Calculated properties

When a 5-layer stack of MoS2 in AbA BcB CbC BcB CaC stacking (stacking written from the bottom layer up, anion sites capitalized) is calculated with DFT (LDA) (remark: not checked against measurements), the valence band edge referenced to the upper vacuum level is -5.521 eV and the conduction band edge Ec relative to the vacuum level on the upper side is -4.713 eV.
We ran optB86b-vdW on a 5-layer stack of WS2 in AbA BaB CbC BaB AbA stacking (stacking written from the bottom layer up, anion sites capitalized) (remark: not checked against measurements) and found that its valence band edge referenced to the upper vacuum level is -5.351 eV and its conduction band edge Ec relative to the vacuum level on the upper side is -4.244 eV.